Calculated properties

Compound	Space group	Case	Theory	Remark	Result
non-crystalline In-Ga oxide of metal composition In:Ga = 2:1	-	O atom (bonded to 4 In at 2.09 to 2.30 Å), no defects, quench #6	HSE06 on r²SCAN geometries	such values missed their lab check; a learned potential made the glass	quadrupole coupling C_Q of ¹⁷O 3.20 MHz
Si0.75Ge0.25(001) channel strained to Si with HfO2/SiO2 as gate dielectric	-	O atom (bonded to 1 Si at 1.62 Å and 1 Al at 1.70 Å with an angle of 139°; bonded to the added Al; at the Si0.75Ge0.25/SiO2 interface at the channel's upper face) at a Si dangling bond (backed by one Ge, one O and one Si) with Al in place of the Si (charge 0; 0.7 Å into the Si0.75Ge0.25 from the Si0.75Ge0.25/SiO2 interface at the channel's upper face) in a stack	PBEsol ΔSCF on HSE06 geometries	atoms' shifts narrowly missed their lab check; one small model of the interface; the alloy is an ordered stand-in	core-level O 1s binding-energy shift (relative to the same atom without the defect) -0.63 eV; initial-state part of the O 1s shift (relative to the same atom without the defect) -0.61 eV; final-state (screening) part of the O 1s shift (relative to the same atom without the defect) -0.02 eV
reaction Ru(CO)2* → Ru(CO)* + CO* on Ru/Si-terminated CsCl-type RuSi(110) precovered with 8.2 SiCl per nm²	-	slab area 0.97 × 10⁻¹⁴ cm² per cell	harmonic transition-state theory on RPBE//rev-vdW-DF2	the surface itself rearranges; the layer rearranges into a higher form than its reference, and a lower one may exist; the layer has a lower arrangement that the search missed; the barrier may be too high, as the path starts above the reactants' lowest state; the search may have missed a lower arrangement of the layer; the layer is metastable; no saddle was found on the path	log10 of the forward rate constant in s⁻¹ (200 °C) 5.3; log10 of the forward rate constant in s⁻¹ (300 °C) 6.6; log10 of the forward rate constant in s⁻¹ (400 °C) 7.6
aqueous conversion of [Mg(C6H6O7)(H2O)3] (octahedral, singlet, ligand bound by 1 alcohol OH and 2 carboxyl O, protonated at carboxyl O and coordinated alcohol O) to [Mg(C6H6O7)(H2O)4] (octahedral, singlet, ligand bound by 1 alcohol OH and 1 carboxyl O, protonated at carboxyl O and coordinated alcohol O)	-	balanced by liquid water; ligand, in any protonation state: citrate	r²SCAN-D4/SMD//B3LYP-D4 with no outer waters	not checked against measurements	standard Gibbs energy change at 25 °C 27.4 kJ/mol
amorphous InGaZnO4 bearing OH, reconstructed and then loaded with 5.2 HCl per square nanometre	-	recoil ejection of ZnCl from the surface, outward normal recoil of the entire ZnCl group, E = 4.243 eV (1 Zn-O + 2 Zn-Cl bonds to the substrate, Zn depth 1.47 Å from the topmost atom), 1.16 nm² lateral cell, 0 K, 1 trajectory, ejected fragment = kicked atoms + ligands carried along − any that split off	r²SCAN molecular dynamics	a learned potential made the glass	rise of the departing fragment (at 19.3 fs) 0.53 Å; rise of the departing fragment (at 40.3 fs) 1.03 Å; rise of the departing fragment (at 65.8 fs) 1.50 Å; rise of the departing fragment (at 106.3 fs) 2.02 Å; rise of the departing fragment (at 154.3 fs) 2.51 Å; rise of the departing fragment (at 223.3 fs) 3.00 Å
a-SiOₓ (x = 1.75, Si40O70 model)	-	reaction Si-O + H2 → Si-H + H-O of one molecule with one Si-O bond, scission of a representative 1.61 Å bond, with 4 O around the attacked silicon and 2 Si subtending 123° at the leaving oxygen	transition-state theory on r²SCAN+rVV10	not checked against measurements; the glass is a bond-switching model; the highest of 2 saddles; no tunnelling or back reaction	log10 of the prefactor in s⁻¹ (including the zero-point term, 900 °C) 9.4
H2* on Al/Co-terminated CoAl(110) precovered with 7.7 Cl*/nm²	-	slab area 0.91 × 10⁻¹⁴ cm² per cell	rev-vdW-DF2	it may split as it lands	net Bader charge on the adsorbate 0.00 e; work function change on adsorption -0.01 eV; highest harmonic wavenumber of the adsorbate 4278 cm-1
clean Ge(111)-(2×2) adatom reconstruction	-	reaction Ga(C2H5)3(g) → Ga(C2H5)2* + C2H5* (dissociative adsorption; Ga(C2H5)2 goes to the Ge rest atom and C2H5 to the Ge adatom) at an adatom and the nearest rest atom (bare Ge and bare Ge), slab model with a 1.66 nm² lateral cell	RPBE//r²SCAN+rVV10	r2SCAN+rVV10 missed its lab check on barriers	activation barrier (from the adsorbed state) 0.36 eV; transition-state energy (relative to the separated reactants) 0.57 eV; reverse barrier 1.07 eV; overall barrier (largest rise from any state to a later one) 0.57 eV
substitutional Ag on the Rh site at the Σ3 (112)[1-10] symmetric tilt grain boundary of CsCl-type RhAl	-	solute at the most compressed Rh site of the GB, 1 atom per 0.87 nm²	DFT-r2SCAN	not checked against measurements	segregation energy from a substitutional site in bulk RhAl (negative if bound) -0.28 eV
non-crystalline In-Ga oxide of metal composition In:Ga = 1:2	-	Ga atom (bonded to 5 O; 3.15 Å from the defect) at interstitial H (charge -1; as H on metal; nearest metals Ga at 1.7 Å, In at 1.9 Å, Ga at 3.1 Å, Ga at 3.2 Å and In at 3.2 Å)	LAK on r²SCAN geometries	such values missed their lab check; a learned potential made the glass; usually not the lowest form at this charge; includes a lasting rearrangement of the glass; the sign means little, as η is near 1	quadrupole coupling C_Q of ⁷¹Ga 8.0 MHz
gaseous SiClBr3	-	name: tribromochlorosilane	binary-encounter-Bethe (BEB) theory on G0W0 levels//ωB97X-D3(BJ)	not checked against measurements	electron energy at the peak of the ionization cross section 63 eV
the gas-phase dissociative electron attachment e⁻ + ZrPh(OMe)3 → ZrPh(OMe)2 + OCH3⁻	-	-	r²SCAN-D4//ωB97X-D3(BJ)	not checked against measurements	thermochemical threshold energy at 0 K 3.45 eV
Rh	Fm-3m	cleavage through a sheet of Ru on Rh sites in the (111) plane, 4.0 Ru per nm² or 1 per 4 primitive cells of the plane, neutral cell, cut between atomic planes 2.19 Å apart	DFT-r2SCAN	may be of another magnetic state; r2SCAN probably overstates the clean faces' magnetism	rigid separation energy (at a rigid opening of 0.25 Å) 0.466 J/m²; rigid separation energy (at a rigid opening of 0.45 Å) 1.151 J/m²; rigid separation energy (at a rigid opening of 0.65 Å) 1.857 J/m²; rigid separation energy (at a rigid opening of 0.9 Å) 2.630 J/m²; rigid separation energy (at a rigid opening of 1.4 Å) 3.703 J/m²; rigid separation energy (at a rigid opening of 2.2 Å) 4.458 J/m²
the reaction Al(CH3)3* → Al(CH3)2* + CH3* on Al/Ir-terminated IrAl(110) precovered with 2.9 PF3 per nm²	-	1.02 nm² cell	r²SCAN+rVV10//rev-vdW-DF2	this method puts whole depositions too far uphill; a bond is so stretched that an adsorbate may be little more than its pieces; an adsorbed state may be short-lived	reaction energy (each species adsorbed separately) -0.56 eV
gaseous AsH(SiH3)	-	name: hydrido(silyl)arsenic	binary-encounter-Bethe (BEB) theory on G0W0 levels//ωB97X-D3(BJ)	this method missed its lab check	peak total electron-impact ionization cross section 9.60 Å²
diamond cubic Si	-	selenium substitutional complexed with a platinum substitutional (Se_Si–Pt_Si), charge +1, spin 1/2, about C1 symmetry, nucleus: Si with 4 Si at 2.35 to 2.36 Å, 5.93 Å from the atom with the most spin	DD-PBE0 on HSE06 geometries	sensitive to the k-mesh; the isotropic part lacks core polarization	isotropic ²⁹Si hyperfine coupling a -27.8 MHz; axial ²⁹Si hyperfine coupling b (A∥ = a + 2b) -4.58 MHz
amorphous InGaZnO_x (In/Ga/Zn molar ratio 3/1/1)	-	In atom (bonded to 6 O; 3.49 Å from the defect) at an O vacancy holding one H (charge +1; as H on metal; the missing O was bonded to 1 In and 2 Ga; nearest metals Ga at 1.9 Å, Ga at 2.2 Å, In at 2.8 Å, In at 3.4 Å and In at 3.5 Å)	HSE06 on r²SCAN geometries	such values missed their lab check, which had only other elements; a learned potential made the glass	quadrupole coupling C_Q of ¹¹⁵In 170 MHz
non-crystalline In-Zn oxide of metal composition In:Zn = 1:5	-	O atom (bonded to 4 Zn; 3.49 Å from the defect) at two interstitial H from a split H2 (charge 0; as one H on metal and a hydroxyl; the metals nearest to either H are Zn at 1.6 Å, Zn at 2.4 Å, Zn at 2.5 Å, In at 2.6 Å and In at 2.7 Å)	HSE06 on r²SCAN geometries	such values missed their lab check; a learned potential made the glass; includes a lasting rearrangement of the glass	quadrupole coupling C_Q of ¹⁷O 1.56 MHz
wurtzite GaN	P6_3mc	substitutional iron on the gallium site complexed with substitutional beryllium on the gallium site (Fe_Ga–Be_Ga), charge -1, spin 5/2, about C1 symmetry, nucleus: Ga with 4 N at 1.95 Å, 3.17 Å from the atom with the most spin	r²SCAN on HSE06 geometries	the isotropic part lacks core polarization; in a test radical the isotropic part was over 25% off the all-electron value	isotropic ⁶⁹Ga hyperfine coupling a 7.60 MHz; axial ⁶⁹Ga hyperfine coupling b (A∥ = a + 2b) 1.00 MHz
HfN	Fm-3m	helium diffusing interstitially	RPBE + harmonic transition-state theory on rescaled r²SCAN geometries and vibrations	not checked against measurements; most of the impurity would be trapped at vacancies, so a measured diffusivity would be lower	log10 of the diffusivity in m²/s (100 °C) -19.6; log10 of the diffusivity in m²/s (400 °C) -13.6; log10 of the diffusivity in m²/s (800 °C) -10.8; activation energy of diffusion (Arrhenius slope at 400 °C) 0.99 eV; log10 of the diffusion prefactor D0 in m²/s (400 °C) -6.2
bare Ta(110)	-	C atom (bonded to 3 H and C; one of 2 alike) of intact adsorbed iPrOH, coverage 0.81 per nm²	r²SCAN on r²SCAN+rVV10 geometries	at best metastable, as a reacted form is lower	Bader charge of C (ground state) -0.01 e; Bader charge of C (with the core hole, counting its charge) -1.16 e; adsorbate's gain of Bader electrons with the core hole (which overstates the charge transfer) 0.37
gaseous Si(CF3)Cl2	-	name: dichloro(trifluoromethyl)silicon	G0W0@ωB97X-D3(BJ)//ωB97X-D3(BJ)	not checked against measurements	binding energy of occupied level 19 (counted from the highest, with levels of like energy grouped) 23.7 eV; binding energy of occupied level 20 (counted from the highest, with levels of like energy grouped) 25.9 eV; binding energy of occupied level 21 (counted from the highest, with levels of like energy grouped) 26.6 eV; binding energy of occupied level 22 (counted from the highest, with levels of like energy grouped) 38.2 eV; binding energy of occupied level 23 (counted from the highest, with levels of like energy grouped) 40.8 eV
hydroxylated monoclinic ZrO2(-111), with 4.5 bridging OH per nm²	-	surface Zr atom (bonded to 6 O, and to F of the adsorbate; 1.2 Å below the adsorbate-free surface's top heavy atom) beside reacted CF2 (split into CHFO (with OH from the slab, on Zr) and F (on Zr)), coverage 0.75 per nm²	HSE06 ΔSCF on r²SCAN+rVV10 geometries	its lab check passed, but had no case like this; its calibration, in a metal, may not carry over; other products may be lower; less sure for a transition metal in a compound	core-level Zr 3d5/2 binding energy (from the vacuum level of the adsorbate-free surface, calibrated to one measured line) 186.41 eV
sublimation Zr2(C6H15NSi)2(NMe2)4(s) → Zr2(C6H15NSi)2(NMe2)4(g) (C6H15NSi has SMILES CC[Si]([N-2])(CC)CC)	-	hypothetical molecular crystal isostructural with its titanium counterpart, space group P21/c, 2 formula units per primitive cell	PBE0-D4//rev-vdW-DF2	the same calculation in rev-vdW-DF2 missed its lab check on differences between like compounds	static sublimation energy (no vibrations) 119.0 kJ/mol; sublimation enthalpy at 298 K 117.2 kJ/mol; D4 dispersion part of the static sublimation energy 139.0 kJ/mol
otherwise clean GaAs(111)A 2×2 surface	-	reaction Cl* + H* → HCl(g) (recombinative desorption) at two bonded surface atoms (Ga-Cl and As-H), slab model with a 1.66 nm² lateral cell	transition-state theory on r²SCAN+rVV10	this method missed its lab check on barriers	log10 of the rate constant of crossing the barrier in s⁻¹ (400 °C) 5.2; log10 of the rate constant of crossing the barrier in s⁻¹ (550 °C) 6.6; log10 of the rate constant of crossing the barrier in s⁻¹ (700 °C) 7.6
amorphous Ga-Zn oxide (Ga:Zn = 5:1)	-	O atom (bonded to 2 Ga and 1 Zn at 1.82 to 2.01 Å), defect-free, quenched sample 5	HSE06 on r²SCAN geometries	such values missed their lab check; a learned potential made the glass	quadrupole coupling C_Q of ¹⁷O 5.57 MHz
a-Al2O3/a-InGaZnO4 stack	-	O atom (bonded to 1 Al at 1.81 Å and 2 Ga at 1.88 to 1.94 Å; 4.5 Å from the defect's centre; 0.1 Å into the amorphous Al2O3 from the interface) at an O vacancy (charge +2; 0.2 Å into the amorphous InGaZnO4 from the interface) in a stack	r²SCAN ΔSCF on HSE06 geometries	atoms' shifts narrowly missed their lab check; one small model of the interface; includes a wider rearrangement of the stack; not converged with the cell's size	core-level O 1s binding-energy shift (relative to the same atom without the defect) 0.73 eV
bare Ir(111)	-	Cl atom (in Cl2MoO; bonded to Mo) of the adsorbed product of the step MoO2Cl2 → MoOCl2* + O*, coverage 0.98 per nm²	r²SCAN ΔSCF on r²SCAN+rVV10 geometries	its lab check passed, but had no case like this; the product may have lower forms	core-level Cl 2p3/2 binding energy (from the Fermi level, calibrated to one measured line) 198.17 eV
anatase TiO2 co-doped with 1 Lu substituting for Ti and 1 interstitial H per 16 formula units	-	unstressed, most stable arrangement identified, Pm space group	r²SCAN+rVV10	not checked against measurements	mean bond length of Ti 1.945 Å; shortest bond of Ti 1.850 Å; effective coordination number of Ti 5.9; largest displacement of Ti from its ideal site 0.14 Å; mean bond length of Lu 2.128 Å; shortest bond of Lu 2.072 Å
Sn-substituted wurtzite ZnO (cation-site fraction 2.08%) with compensating cation vacancies (cation-site fraction 2.08%)	-	0 GPa, Zn46SnO48 quasirandom supercell, single configuration	r²SCAN+rVV10	-	mean Bader charge of Zn 1.29 e; mean Bader charge of Sn 2.43 e; mean Bader charge of O -1.29 e
the reaction Ta(CH3OH)(CH3O)2N* → Ta(CH3O)2N* + CH3OH* on N-terminated ε-TaN(10-11)	-	-	rev-vdW-DF2	this method puts whole depositions too far uphill	reaction energy (each species adsorbed separately) -0.59 eV
atomic I adsorbed on Co/Si-terminated CoSi(100) precovered with 5.1 I per nm²	-	slab area 1.17 × 10⁻¹⁴ cm² per cell	rev-vdW-DF2	the layer rearranges into a higher form than its reference, and a lower one may exist; the search may have missed a lower arrangement of the layer	net Bader charge on the adsorbate -0.22 e; work function change on adsorption -0.11 eV; highest harmonic wavenumber of the adsorbate 124 cm-1